Relaxed structures from a DFT study of Zn at the Σ11 (332)[1-10] symmetric tilt grain boundary in fcc Cu

They can include metastable forms and reference structures, such as a clean host or a free molecule. Learned potentials proposed many of the starting structures, and made any amorphous part.

A slab (247 Cu and 1 Zn atoms), relaxed in r2SCAN with the first 40 atoms held:
248
Lattice="10.1135 0 0 5.0567 11.8591 0 0 0 36.2" pbc="T T F"
Cu 3.795 3.041 16.538
Cu 6.323 3.041 16.538
Cu 8.852 3.041 16.538
Cu 11.379 3.041 16.538
Cu 2.531 0.816 16.65
Cu 5.059 0.816 16.65
Cu 7.587 0.816 16.65
Cu 10.115 0.816 16.65
Cu 6.323 10.397 17.02
Cu 8.852 10.397 17.02
Cu 11.379 10.397 17.02
Cu 13.908 10.397 17.02
Cu 3.795 6.149 17.54
Cu 6.323 6.149 17.54
Cu 8.852 6.149 17.54
Cu 11.379 6.149 17.54
Cu 5.059 8.313 17.496
Cu 7.587 8.313 17.496
Cu 10.115 8.313 17.496
Cu 12.644 8.313 17.496
Cu 1.266 0.22 18.663
Cu 3.795 0.22 18.663
Cu 6.323 0.22 18.663
Cu 8.852 0.22 18.663
Cu 2.531 2.384 18.707
Cu 5.059 2.384 18.707
Cu 7.587 2.384 18.707
Cu 10.115 2.384 18.707
Cu 3.795 4.467 19.183
Cu 6.323 4.467 19.183
Cu 8.852 4.467 19.183
Cu 11.379 4.467 19.183
Cu 5.059 6.745 19.553
Cu 7.587 6.745 19.553
Cu 10.115 6.745 19.553
Cu 12.644 6.745 19.553
Cu 6.323 8.971 19.665
Cu 8.852 8.971 19.665
Cu 11.379 8.971 19.665
Cu 13.908 8.971 19.665
Cu 6.318 11.564 6.494
Cu 8.847 11.564 6.495
Cu 11.375 11.564 6.495
Cu 13.903 11.564 6.494
Cu 5.054 9.448 6.796
Cu 7.583 9.448 6.796
Cu 10.111 9.448 6.796
Cu 12.639 9.448 6.796
Cu 3.791 7.311 7.146
Cu 6.319 7.311 7.146
Cu 8.847 7.311 7.146
Cu 11.376 7.311 7.146
Cu 2.526 5.165 7.498
Cu 5.054 5.165 7.498
Cu 7.583 5.165 7.498
Cu 10.111 5.165 7.498
Cu 3.791 3.021 7.849
Cu 6.32 3.021 7.849
Cu 8.848 3.021 7.849
Cu 11.376 3.021 7.849
Cu 2.527 0.906 8.238
Cu 5.055 0.906 8.238
Cu 7.583 0.906 8.238
Cu 10.112 0.906 8.238
Cu 6.32 10.575 8.701
Cu 8.848 10.575 8.7
Cu 11.377 10.575 8.701
Cu 13.905 10.575 8.701
Cu 5.056 8.391 9.038
Cu 7.585 8.391 9.038
Cu 10.113 8.391 9.038
Cu 12.642 8.391 9.038
Cu 3.792 6.219 9.393
Cu 6.32 6.219 9.393
Cu 8.848 6.219 9.393
Cu 11.377 6.219 9.393
Cu 2.529 4.052 9.755
Cu 5.057 4.052 9.755
Cu 7.585 4.052 9.755
Cu 10.114 4.052 9.755
Cu 1.265 1.911 10.167
Cu 3.793 1.911 10.167
Cu 6.322 1.911 10.167
Cu 8.85 1.911 10.167
Cu 5.059 11.65 10.591
Cu 7.587 11.65 10.591
Cu 10.116 11.65 10.591
Cu 12.644 11.65 10.591
Cu 6.323 9.474 10.936
Cu 8.852 9.474 10.936
Cu 11.38 9.474 10.936
Cu 13.908 9.474 10.936
Cu 5.059 7.298 11.287
Cu 7.588 7.298 11.287
Cu 10.116 7.298 11.287
Cu 12.644 7.298 11.287
Cu 3.795 5.126 11.655
Cu 6.324 5.126 11.655
Cu 8.852 5.126 11.654
Cu 11.38 5.126 11.655
Cu 2.529 2.976 12.063
Cu 5.058 2.976 12.063
Cu 7.586 2.976 12.063
Cu 10.114 2.976 12.063
Cu 1.264 0.862 12.523
Cu 3.792 0.862 12.523
Cu 6.32 0.862 12.523
Cu 8.849 0.862 12.523
Cu 5.056 10.547 12.851
Cu 7.584 10.547 12.851
Cu 10.113 10.547 12.851
Cu 12.641 10.547 12.851
Cu 3.791 8.379 13.188
Cu 6.319 8.379 13.188
Cu 8.848 8.379 13.188
Cu 11.376 8.379 13.188
Cu 5.056 6.207 13.546
Cu 7.584 6.207 13.546
Cu 10.112 6.207 13.546
Cu 12.641 6.207 13.546
Cu 3.793 4.03 13.945
Cu 6.321 4.03 13.945
Cu 8.85 4.03 13.945
Cu 11.378 4.03 13.946
Cu 2.529 1.956 14.468
Cu 5.057 1.956 14.467
Cu 7.586 1.956 14.467
Cu 10.114 1.956 14.467
Cu 6.322 11.606 14.767
Cu 8.851 11.606 14.767
Cu 11.379 11.606 14.767
Cu 13.908 11.606 14.767
Cu 5.058 9.428 15.109
Cu 7.587 9.428 15.109
Cu 10.115 9.428 15.109
Cu 12.643 9.428 15.109
Cu 3.795 7.301 15.44
Cu 6.323 7.301 15.44
Cu 8.852 7.301 15.439
Cu 11.38 7.301 15.44
Cu 2.531 5.068 15.776
Cu 5.059 5.069 15.776
Cu 7.587 5.069 15.776
Cu 10.116 5.069 15.775
Cu 5.058 10.998 20.427
Cu 7.587 10.998 20.427
Cu 10.116 10.998 20.427
Cu 12.643 10.998 20.427
Cu 1.266 1.371 20.764
Cu 3.795 1.37 20.764
Cu 6.323 1.37 20.763
Cu 8.851 1.371 20.764
Cu 2.529 3.497 21.094
Cu 5.058 3.497 21.094
Cu 7.587 3.497 21.093
Cu 10.115 3.497 21.094
Cu 3.794 5.675 21.436
Cu 6.322 5.675 21.435
Cu 8.851 5.675 21.436
Cu 11.379 5.676 21.436
Cu 5.057 7.885 21.736
Cu 7.585 7.885 21.736
Cu 10.114 7.885 21.735
Cu 12.642 7.885 21.735
Cu 6.321 9.958 22.256
Cu 8.849 9.959 22.257
Cu 11.378 9.959 22.259
Cu 13.906 9.959 22.257
Cu 2.526 0.277 22.658
Cu 5.055 0.277 22.658
Cu 7.583 0.277 22.658
Cu 10.112 0.277 22.658
Cu 1.262 2.447 23.017
Cu 3.789 2.447 23.016
Cu 6.318 2.448 23.015
Cu 8.847 2.447 23.016
Cu 2.526 4.615 23.352
Cu 5.056 4.616 23.351
Cu 7.582 4.616 23.351
Cu 10.112 4.616 23.352
Cu 3.79 6.79 23.678
Cu 6.319 6.789 23.679
Cu 8.848 6.79 23.678
Cu 11.376 6.79 23.679
Cu 5.056 8.904 24.14
Cu 7.585 8.904 24.14
Cu 10.113 8.905 24.14
Cu 12.642 8.905 24.14
Cu 6.322 11.051 24.547
Cu 8.85 11.054 24.548
Cu 13.907 11.054 24.548
Cu 11.379 11.055 24.55
Cu 2.529 1.366 24.918
Cu 5.058 1.368 24.916
Cu 7.585 1.368 24.916
Cu 10.114 1.367 24.918
Cu 3.796 3.545 25.265
Cu 6.322 3.543 25.267
Cu 8.848 3.544 25.265
Cu 11.378 3.543 25.268
Cu 2.53 5.718 25.611
Cu 5.057 5.718 25.611
Cu 7.587 5.718 25.611
Cu 10.114 5.718 25.611
Cu 3.792 7.839 26.034
Cu 6.321 7.839 26.034
Cu 8.849 7.839 26.034
Cu 11.377 7.838 26.035
Cu 5.056 9.981 26.449
Cu 7.584 9.981 26.449
Cu 10.113 9.98 26.448
Cu 12.641 9.98 26.448
Cu 1.262 0.288 26.812
Cu 3.791 0.288 26.81
Cu 6.319 0.289 26.812
Cu 8.846 0.288 26.81
Cu 2.527 2.46 27.165
Cu 5.054 2.461 27.166
Cu 7.584 2.461 27.166
Cu 10.112 2.46 27.165
Cu 3.791 4.643 27.503
Cu 6.319 4.645 27.5
Cu 8.847 4.643 27.503
Cu 11.375 4.644 27.502
Cu 5.054 6.833 27.961
Cu 7.582 6.833 27.961
Cu 10.11 6.831 27.962
Cu 12.639 6.831 27.962
Cu 6.318 8.945 28.352
Cu 8.849 8.945 28.353
Cu 11.375 8.945 28.353
Cu 13.901 8.945 28.353
Cu 5.048 11.084 28.708
Cu 7.587 11.084 28.709
Cu 10.112 11.09 28.704
Cu 12.636 11.09 28.704
Cu 3.799 1.379 29.061
Cu 6.318 1.38 29.058
Cu 8.837 1.38 29.061
Zn 1.261 1.356 29.206
Cu 2.531 3.526 29.411
Cu 5.056 3.521 29.407
Cu 7.579 3.521 29.407
Cu 10.105 3.527 29.411
Cu 3.791 5.639 29.71
Cu 6.317 5.637 29.707
Cu 8.844 5.639 29.71
Cu 11.374 5.639 29.71

A slab (248 Cu and 1 Zn atoms), relaxed in r2SCAN with the first 40 atoms held:
249
Lattice="10.1135 0 0 5.0567 11.8591 0 0 0 36.2" pbc="T T F"
Cu 3.795 3.041 16.538
Cu 6.323 3.041 16.538
Cu 8.852 3.041 16.538
Cu 11.379 3.041 16.538
Cu 2.531 0.816 16.65
Cu 5.059 0.816 16.65
Cu 7.587 0.816 16.65
Cu 10.115 0.816 16.65
Cu 6.323 10.397 17.02
Cu 8.852 10.397 17.02
Cu 11.379 10.397 17.02
Cu 13.908 10.397 17.02
Cu 3.795 6.149 17.54
Cu 6.323 6.149 17.54
Cu 8.852 6.149 17.54
Cu 11.379 6.149 17.54
Cu 5.059 8.313 17.496
Cu 7.587 8.313 17.496
Cu 10.115 8.313 17.496
Cu 12.644 8.313 17.496
Cu 1.266 0.22 18.663
Cu 3.795 0.22 18.663
Cu 6.323 0.22 18.663
Cu 8.852 0.22 18.663
Cu 2.531 2.384 18.707
Cu 5.059 2.384 18.707
Cu 7.587 2.384 18.707
Cu 10.115 2.384 18.707
Cu 3.795 4.467 19.183
Cu 6.323 4.467 19.183
Cu 8.852 4.467 19.183
Cu 11.379 4.467 19.183
Cu 5.059 6.745 19.553
Cu 7.587 6.745 19.553
Cu 10.115 6.745 19.553
Cu 12.644 6.745 19.553
Cu 6.323 8.971 19.665
Cu 8.852 8.971 19.665
Cu 11.379 8.971 19.665
Cu 13.908 8.971 19.665
Cu 6.319 11.564 6.494
Cu 8.847 11.563 6.495
Cu 11.375 11.563 6.494
Cu 13.904 11.564 6.494
Cu 5.055 9.448 6.796
Cu 7.583 9.448 6.796
Cu 10.112 9.448 6.796
Cu 12.64 9.448 6.796
Cu 3.791 7.311 7.146
Cu 6.319 7.311 7.146
Cu 8.848 7.311 7.146
Cu 11.376 7.311 7.146
Cu 2.527 5.165 7.498
Cu 5.055 5.165 7.498
Cu 7.584 5.165 7.499
Cu 10.112 5.165 7.499
Cu 3.792 3.021 7.85
Cu 6.32 3.021 7.849
Cu 8.848 3.021 7.85
Cu 11.377 3.021 7.85
Cu 2.527 0.906 8.238
Cu 5.055 0.906 8.238
Cu 7.584 0.906 8.238
Cu 10.112 0.906 8.238
Cu 6.321 10.575 8.7
Cu 8.849 10.575 8.7
Cu 11.377 10.575 8.7
Cu 13.906 10.575 8.7
Cu 5.057 8.391 9.038
Cu 7.585 8.391 9.038
Cu 10.114 8.391 9.038
Cu 12.642 8.391 9.038
Cu 3.792 6.219 9.392
Cu 6.32 6.219 9.393
Cu 8.849 6.219 9.393
Cu 11.377 6.219 9.393
Cu 2.529 4.052 9.755
Cu 5.058 4.052 9.755
Cu 7.586 4.052 9.755
Cu 10.114 4.052 9.755
Cu 1.266 1.911 10.167
Cu 3.794 1.911 10.167
Cu 6.322 1.911 10.167
Cu 8.851 1.911 10.167
Cu 5.059 11.65 10.591
Cu 7.588 11.65 10.591
Cu 10.116 11.65 10.591
Cu 12.644 11.65 10.59
Cu 6.324 9.474 10.936
Cu 8.852 9.474 10.936
Cu 11.38 9.474 10.935
Cu 13.909 9.474 10.935
Cu 5.059 7.298 11.287
Cu 7.588 7.298 11.287
Cu 10.116 7.298 11.287
Cu 12.644 7.298 11.287
Cu 3.796 5.126 11.655
Cu 6.324 5.126 11.654
Cu 8.852 5.126 11.655
Cu 11.38 5.126 11.655
Cu 2.529 2.976 12.063
Cu 5.058 2.976 12.063
Cu 7.586 2.976 12.062
Cu 10.115 2.976 12.063
Cu 1.264 0.861 12.524
Cu 3.792 0.862 12.524
Cu 6.321 0.862 12.523
Cu 8.849 0.862 12.523
Cu 12.641 10.546 12.85
Cu 5.056 10.547 12.851
Cu 7.584 10.546 12.851
Cu 10.113 10.546 12.85
Cu 3.791 8.379 13.187
Cu 6.319 8.378 13.187
Cu 8.847 8.378 13.187
Cu 11.376 8.379 13.187
Cu 5.056 6.207 13.546
Cu 7.584 6.207 13.545
Cu 10.112 6.207 13.546
Cu 12.641 6.207 13.545
Cu 3.793 4.03 13.946
Cu 6.321 4.03 13.945
Cu 8.849 4.03 13.945
Cu 11.378 4.03 13.946
Cu 2.529 1.956 14.468
Cu 5.058 1.956 14.468
Cu 7.585 1.956 14.467
Cu 10.114 1.956 14.468
Cu 6.322 11.605 14.767
Cu 8.851 11.606 14.766
Cu 11.379 11.605 14.766
Cu 13.907 11.605 14.766
Cu 5.058 9.428 15.109
Cu 7.587 9.427 15.109
Cu 10.115 9.428 15.109
Cu 12.643 9.428 15.11
Cu 3.795 7.301 15.439
Cu 6.323 7.301 15.439
Cu 8.851 7.301 15.439
Cu 11.38 7.301 15.439
Cu 2.53 5.069 15.776
Cu 5.059 5.069 15.776
Cu 7.587 5.069 15.775
Cu 10.115 5.069 15.776
Cu 5.059 10.999 20.427
Cu 7.587 10.999 20.428
Cu 10.115 10.999 20.426
Cu 12.644 10.999 20.427
Cu 1.266 1.37 20.763
Cu 3.795 1.37 20.764
Cu 6.323 1.371 20.765
Cu 8.851 1.371 20.765
Cu 2.53 3.496 21.092
Cu 5.059 3.497 21.092
Cu 7.587 3.498 21.095
Cu 10.114 3.496 21.092
Cu 3.793 5.676 21.438
Cu 6.322 5.676 21.439
Cu 8.85 5.676 21.438
Cu 11.379 5.675 21.438
Cu 5.057 7.885 21.737
Cu 7.586 7.886 21.736
Cu 10.113 7.885 21.737
Cu 12.642 7.885 21.734
Cu 6.32 9.96 22.257
Cu 8.849 9.96 22.257
Cu 11.377 9.96 22.255
Cu 13.906 9.96 22.255
Cu 2.526 0.278 22.658
Cu 5.055 0.278 22.657
Cu 7.583 0.278 22.659
Cu 10.111 0.277 22.658
Cu 1.26 2.446 23.015
Cu 3.79 2.447 23.015
Cu 6.318 2.45 23.019
Cu 8.846 2.449 23.02
Cu 2.526 4.612 23.349
Cu 5.056 4.614 23.351
Cu 7.583 4.616 23.355
Cu 10.11 4.614 23.351
Cu 3.79 6.789 23.681
Cu 6.32 6.79 23.683
Cu 8.846 6.79 23.684
Cu 11.375 6.789 23.681
Cu 5.056 8.906 24.138
Cu 7.584 8.906 24.139
Cu 10.112 8.907 24.138
Cu 12.641 8.906 24.131
Cu 6.322 11.056 24.547
Cu 8.849 11.056 24.548
Cu 11.377 11.056 24.548
Cu 13.907 11.057 24.547
Cu 2.529 1.369 24.917
Cu 5.059 1.367 24.92
Cu 7.585 1.368 24.922
Cu 10.111 1.366 24.919
Cu 3.794 3.54 25.265
Cu 6.321 3.544 25.273
Cu 8.85 3.545 25.273
Cu 11.377 3.539 25.266
Cu 2.528 5.708 25.603
Cu 5.058 5.716 25.613
Cu 7.585 5.719 25.618
Cu 10.112 5.716 25.613
Cu 3.795 7.848 26.029
Cu 6.321 7.842 26.038
Cu 8.848 7.842 26.038
Cu 11.373 7.848 26.028
Cu 5.055 9.985 26.448
Cu 7.583 9.986 26.446
Cu 10.112 9.985 26.447
Cu 12.64 9.985 26.438
Cu 1.261 0.291 26.811
Cu 3.79 0.291 26.811
Cu 6.321 0.285 26.82
Cu 8.843 0.285 26.82
Cu 2.526 2.46 27.167
Cu 5.056 2.458 27.169
Cu 7.582 2.46 27.173
Cu 10.11 2.458 27.168
Cu 3.795 4.633 27.51
Cu 6.318 4.644 27.511
Cu 8.846 4.644 27.512
Cu 11.37 4.633 27.51
Cu 12.638 6.789 27.884
Cu 5.06 6.829 27.966
Cu 7.582 6.833 27.97
Cu 10.103 6.83 27.966
Cu 6.32 8.954 28.35
Cu 8.843 8.954 28.35
Cu 11.366 8.971 28.362
Cu 13.912 8.97 28.363
Cu 5.059 11.102 28.711
Cu 7.581 11.1 28.706
Cu 10.103 11.103 28.71
Cu 12.638 11.09 28.732
Cu 1.259 1.385 29.06
Cu 3.79 1.385 29.061
Cu 6.318 1.383 29.064
Cu 8.844 1.384 29.063
Cu 2.525 3.515 29.41
Cu 5.05 3.523 29.412
Cu 7.581 3.518 29.419
Cu 10.111 3.523 29.411
Cu 6.314 5.631 29.719
Cu 8.847 5.631 29.719
Cu 3.78 5.64 29.754
Cu 11.381 5.64 29.753
Zn 12.637 7.77 30.115

A slab (247 Cu and 1 Zn atoms), relaxed in r2SCAN with the first 40 atoms held:
248
Lattice="10.1135 0 0 5.0567 11.8591 0 0 0 36.2" pbc="T T F"
Cu 3.795 3.041 16.538
Cu 6.323 3.041 16.538
Cu 8.852 3.041 16.538
Cu 11.379 3.041 16.538
Cu 2.531 0.816 16.65
Cu 5.059 0.816 16.65
Cu 7.587 0.816 16.65
Cu 10.115 0.816 16.65
Cu 6.323 10.397 17.02
Cu 8.852 10.397 17.02
Cu 11.379 10.397 17.02
Cu 13.908 10.397 17.02
Cu 3.795 6.149 17.54
Cu 6.323 6.149 17.54
Cu 8.852 6.149 17.54
Cu 11.379 6.149 17.54
Cu 5.059 8.313 17.496
Cu 7.587 8.313 17.496
Cu 10.115 8.313 17.496
Cu 12.644 8.313 17.496
Cu 1.266 0.22 18.663
Cu 3.795 0.22 18.663
Cu 6.323 0.22 18.663
Cu 8.852 0.22 18.663
Cu 2.531 2.384 18.707
Cu 5.059 2.384 18.707
Cu 7.587 2.384 18.707
Cu 10.115 2.384 18.707
Cu 3.795 4.467 19.183
Cu 6.323 4.467 19.183
Cu 8.852 4.467 19.183
Cu 11.379 4.467 19.183
Cu 5.059 6.745 19.553
Cu 7.587 6.745 19.553
Cu 10.115 6.745 19.553
Cu 12.644 6.745 19.553
Cu 6.323 8.971 19.665
Cu 8.852 8.971 19.665
Cu 11.379 8.971 19.665
Cu 13.908 8.971 19.665
Cu 6.319 11.564 6.494
Cu 8.847 11.563 6.494
Cu 11.375 11.563 6.494
Cu 13.904 11.563 6.494
Cu 5.055 9.448 6.796
Cu 7.583 9.448 6.796
Cu 10.112 9.448 6.796
Cu 12.64 9.448 6.796
Cu 3.791 7.311 7.146
Cu 6.319 7.311 7.147
Cu 8.848 7.311 7.146
Cu 11.376 7.311 7.146
Cu 2.526 5.165 7.499
Cu 5.055 5.165 7.499
Cu 7.583 5.165 7.499
Cu 10.112 5.165 7.498
Cu 3.792 3.021 7.85
Cu 6.32 3.021 7.85
Cu 8.848 3.021 7.849
Cu 11.376 3.021 7.849
Cu 2.527 0.906 8.238
Cu 5.055 0.906 8.238
Cu 7.584 0.906 8.238
Cu 10.112 0.906 8.238
Cu 6.32 10.575 8.7
Cu 8.849 10.575 8.7
Cu 11.377 10.575 8.7
Cu 13.905 10.575 8.7
Cu 5.057 8.391 9.039
Cu 7.585 8.391 9.039
Cu 10.114 8.391 9.038
Cu 12.642 8.391 9.038
Cu 3.792 6.219 9.393
Cu 6.321 6.219 9.393
Cu 8.849 6.219 9.393
Cu 11.377 6.219 9.393
Cu 2.529 4.052 9.755
Cu 5.057 4.052 9.755
Cu 7.586 4.052 9.755
Cu 10.114 4.052 9.755
Cu 1.266 1.911 10.167
Cu 3.794 1.911 10.167
Cu 6.322 1.911 10.167
Cu 8.851 1.911 10.167
Cu 5.059 11.65 10.591
Cu 7.588 11.65 10.591
Cu 10.116 11.65 10.591
Cu 12.644 11.65 10.591
Cu 6.324 9.474 10.936
Cu 8.852 9.474 10.936
Cu 11.38 9.474 10.936
Cu 13.909 9.474 10.936
Cu 5.059 7.298 11.287
Cu 7.588 7.298 11.287
Cu 10.116 7.298 11.287
Cu 12.645 7.298 11.287
Cu 3.795 5.126 11.655
Cu 6.324 5.126 11.655
Cu 8.852 5.126 11.655
Cu 11.381 5.126 11.655
Cu 2.53 2.976 12.063
Cu 5.058 2.976 12.063
Cu 7.586 2.976 12.063
Cu 10.115 2.976 12.063
Cu 1.264 0.862 12.523
Cu 3.792 0.862 12.523
Cu 6.321 0.861 12.523
Cu 8.849 0.861 12.523
Cu 5.056 10.547 12.851
Cu 7.585 10.547 12.851
Cu 10.113 10.547 12.851
Cu 12.641 10.547 12.851
Cu 3.791 8.379 13.188
Cu 6.32 8.379 13.188
Cu 8.848 8.379 13.188
Cu 11.376 8.379 13.188
Cu 5.056 6.207 13.546
Cu 7.584 6.207 13.546
Cu 10.113 6.207 13.546
Cu 12.641 6.207 13.546
Cu 3.793 4.03 13.945
Cu 6.321 4.03 13.945
Cu 8.85 4.03 13.945
Cu 11.378 4.03 13.945
Cu 2.529 1.956 14.467
Cu 5.058 1.956 14.467
Cu 7.586 1.956 14.467
Cu 10.114 1.956 14.467
Cu 6.323 11.606 14.767
Cu 8.851 11.606 14.767
Cu 11.379 11.606 14.767
Cu 13.908 11.606 14.767
Cu 5.058 9.427 15.109
Cu 7.587 9.428 15.109
Cu 10.115 9.427 15.109
Cu 12.643 9.428 15.109
Cu 3.795 7.3 15.44
Cu 6.323 7.3 15.439
Cu 8.852 7.301 15.44
Cu 11.38 7.301 15.44
Cu 2.53 5.069 15.776
Cu 5.059 5.069 15.775
Cu 7.587 5.069 15.776
Cu 10.116 5.069 15.775
Cu 5.059 10.998 20.427
Cu 7.587 10.998 20.427
Cu 10.115 10.999 20.428
Cu 12.644 10.998 20.427
Cu 1.266 1.37 20.764
Cu 3.795 1.37 20.764
Cu 6.323 1.371 20.764
Cu 8.851 1.37 20.764
Cu 2.53 3.497 21.094
Cu 5.058 3.497 21.093
Cu 7.586 3.497 21.094
Cu 10.115 3.497 21.094
Cu 3.794 5.675 21.436
Cu 6.322 5.675 21.436
Cu 8.851 5.675 21.436
Cu 11.379 5.675 21.436
Cu 5.057 7.886 21.734
Cu 7.586 7.886 21.735
Cu 10.114 7.886 21.735
Cu 12.642 7.886 21.735
Cu 6.321 9.96 22.258
Cu 8.849 9.959 22.258
Cu 11.378 9.959 22.258
Cu 13.906 9.96 22.258
Cu 2.527 0.277 22.658
Cu 5.055 0.277 22.659
Cu 7.583 0.277 22.658
Cu 10.112 0.277 22.658
Cu 1.262 2.447 23.016
Cu 3.791 2.448 23.016
Cu 6.318 2.448 23.016
Cu 8.847 2.447 23.016
Cu 2.526 4.616 23.352
Cu 5.055 4.616 23.352
Cu 7.584 4.616 23.352
Cu 10.112 4.616 23.353
Cu 3.792 6.791 23.677
Cu 6.318 6.791 23.678
Cu 8.848 6.79 23.678
Cu 11.376 6.79 23.678
Cu 5.057 8.905 24.141
Cu 7.585 8.905 24.139
Cu 10.113 8.905 24.14
Cu 12.642 8.905 24.139
Cu 8.85 11.054 24.55
Cu 11.379 11.054 24.549
Cu 6.322 11.055 24.551
Cu 13.907 11.055 24.55
Cu 2.53 1.368 24.917
Cu 5.058 1.368 24.918
Cu 7.586 1.367 24.917
Cu 10.115 1.367 24.919
Cu 3.794 3.543 25.266
Cu 6.322 3.543 25.266
Cu 8.851 3.542 25.268
Cu 11.379 3.542 25.268
Cu 2.532 5.72 25.608
Cu 5.058 5.718 25.612
Cu 7.584 5.72 25.608
Cu 10.115 5.72 25.611
Cu 3.793 7.839 26.035
Cu 6.321 7.839 26.035
Cu 8.848 7.839 26.034
Cu 11.378 7.839 26.034
Cu 5.056 9.98 26.448
Cu 7.584 9.98 26.449
Cu 10.113 9.979 26.449
Cu 12.641 9.98 26.449
Cu 1.261 0.29 26.813
Cu 3.79 0.288 26.812
Cu 6.319 0.288 26.812
Cu 8.848 0.29 26.813
Cu 2.527 2.461 27.166
Cu 5.055 2.461 27.166
Cu 7.584 2.462 27.166
Cu 10.112 2.468 27.176
Cu 3.79 4.643 27.503
Cu 6.32 4.644 27.503
Cu 8.846 4.647 27.498
Cu 11.377 4.647 27.497
Cu 5.054 6.834 27.963
Cu 7.582 6.831 27.963
Cu 10.111 6.832 27.961
Cu 12.639 6.831 27.962
Cu 6.319 8.946 28.353
Cu 8.847 8.944 28.354
Cu 11.375 8.944 28.354
Cu 13.903 8.946 28.353
Cu 5.054 11.088 28.704
Cu 7.584 11.088 28.705
Cu 10.11 11.088 28.704
Cu 12.637 11.088 28.705
Cu 1.268 1.37 29.063
Cu 3.792 1.376 29.057
Cu 6.316 1.376 29.057
Cu 8.84 1.371 29.062
Cu 2.534 3.516 29.413
Cu 5.054 3.516 29.408
Cu 7.573 3.517 29.413
Zn 10.11 3.485 29.578
Cu 3.791 5.633 29.708
Cu 6.316 5.633 29.708
Cu 8.845 5.637 29.712
Cu 11.376 5.637 29.712
